When CdHgSe₃Zn (P3m1) is calculated with hybrid DFT (HSE06), the computed band gap is 0.93 eV.
When Mo₂NbReSe₈ (Imm2) is calculated with GFN1-xTB (tight binding) (remark: doubtful: it relaxed to a cell whose proportions differ from the given one's by over 8%), the volume is 18.6 Å³ per atom.
We ran vdW-DF-cx on HfN₂Ti (P3m1) and found that its density of states within about 0.4 eV of the Fermi level is 0.368 states/eV per atom.
When SrTi2PbO6 (P4/mmm) (at 2 GPa) is calculated with WC, the computed band gap is 1.90 eV. In the lab, Pb0.5Sr0.5TiO3 (alloy) shows an optical gap of 3.55 eV (film).
We ran MACE-MPA-0 (machine-learned potential) on AlBiLa₂O₆ (P4/mmm) and found that its lowest optical phonon at the zone centre (negative if imaginary) is -247.2 cm⁻¹.
When Ga-I ((100) biaxial strain, ε = +1%) is calculated with SevenNet-0 (machine-learned potential) (remark: doubtful: it relaxed to a cell whose proportions differ from the given one's by over 8%), the energy relative to the unstrained cell is 0.357 meV/atom and the mean in-plane stress, positive in tension is 0.302 GPa.
We ran DFT-PBEsol on Ge₇Si (P-43m) ((110) biaxial strain, ε = +2%) and found that its density is 4.783 g/cm³, its mean distance to the nearest neighbour is 2.454 Å, its shortest distance from Si to its first shell of neighbours is 2.434 Å, its longest distance from Si to its first shell of neighbours is 2.457 Å and its strain normal to the (110) plane is -0.838 %.
When cubic perovskite AlO₃Y is calculated with SevenNet-0+D3(BJ) (machine-learned potential), the bulk modulus is 204 GPa. As measured, AlO3Y (Pnma) has a bulk modulus of 192 GPa.
We ran DFT-PBE on CrMoRu₆ (Pmm2) (in the unit cell of CrMoNi₆) and found that its density of states within about 0.2 eV of the Fermi level is 0.797 states/eV per atom.
We ran DFT (LDA) on As₃GaIn₂ (P3m1) and found that its volume is 25.8 Å³ per atom.
We ran CHGNet 0.3.0 (machine-learned potential) on HfSi₂Ti (Pmc2₁) (uniaxial [100] strain of -1.2%) and found that its volume is 16.1 Å³ per atom.
We ran DFT-PBEsol on a 2D slab of Br₄CoPd and found that its computed band gap is 0.00 eV.
We ran DFT-PBEsol on O₆Sc₂SrZr (I-42m) (in the unit cell of BaSc₂ZrO₆) and found that its mean distance to the nearest neighbour is 2.143 Å and its mean distance from the Sr site to its 20 nearest neighbours is 3.119 Å.
We ran DFT-PBEsol on a 2D slab of S₄Se₂Sn₃ (uniaxial strain εyy = +0.75%, y in-plane and ⊥ shortest lattice vector) and found that its electron affinity is 5.25 eV.
We ran GLLB-SC on GeO₆SnZn₂ (R3) ((0001) biaxial strain, ε = +2.25%) and found that its mean electron effective mass is 0.25 electron masses.
We ran DFT-PBEsol on BiSb (P2/m) and found that its lattice constant a is 4.574 Å, its lattice constant b is 13.30 Å, its lattice constant c is 6.417 Å, its density is 8.457 g/cm³, its mean distance to the nearest neighbour is 2.972 Å and its β of the conventional cell is 93.53 °. Measurements on BiSb (R-3m) find a density of 8.392 g/cm³ (284.15 K, specific gravity of Bi-Sb alloy).
We ran DFT-PBEsol on Ga3AlP3As (Cm) (+3% biaxial strain in the (010) plane, other dimensions held) and found that its mean distance to the nearest neighbour is 2.410 Å, its shortest distance from Al to its first shell of neighbours is 2.408 Å and its longest distance from Al to its first shell of neighbours is 2.509 Å.
When PdSi (P213) (on the lattice of CoSi) is calculated with revPBE, the density of states within about 0.2 eV of the Fermi level is 0.300 states/eV per atom.
We ran SevenNet-0 (machine-learned potential) on Ba₂O₆PbRu (P4/mmm) (uniaxial [100] strain of +1.2%) and found that its energy relative to the unstrained cell is 0.990 meV/atom and its uniaxial stress, positive in tension is 1.715 GPa.
When tetragonal O₂Zr ((001) biaxial strain, ε = +3.6%) is calculated with TPSS, the computed band gap is 3.54 eV. When unstrained O2Zr (tetragonal, P42/nmc) is measured, the band gap is 5.8 eV.
We ran DFT (r2SCAN) on CMgN₂ (R-3m) (remark: without LO-TO splitting) and found that its highest zone-center phonon frequency is 2176 cm⁻¹.
We ran DFT-PBEsol on Cl₃CuNa₂ (P-3m1) and found that its density is 3.070 g/cm³, its mean distance to the nearest neighbour is 2.657 Å, its lattice constant a is 3.814 Å, its lattice constant c is 9.271 Å and its mean distance from the Cu site to its 6 nearest neighbours is 2.554 Å.
When InN₂Sc (P4/nmm) is calculated with DFT-PBE, the bulk modulus is 177 GPa.
When InSb (Pa-3) is calculated with DFT (r2SCAN), the lowest optical phonon at the zone centre (negative if imaginary) is 36.84 cm⁻¹.